| compound | theory | d(C_ads–Rh_surf), shortest [Å] | longest C-C bond length in the adsorbate [Å] |
|---|---|---|---|
| cyclo-CCH2CH2CHCHCHCH2CH adsorbed on Rh(211) | rev-vdW-DF2 | 2.03 | 1.54 |